Simulation summary

Task: estimate the PET-OMat-S (machine-learned potential) result for GaIn<sub>3</sub>O<sub>6</sub> (R3).
Answer: alloy formation enthalpy from the R-3c parent compounds In<sub>2</sub>O<sub>3</sub> and Ga<sub>2</sub>O<sub>3</sub> 19.75 meV per atom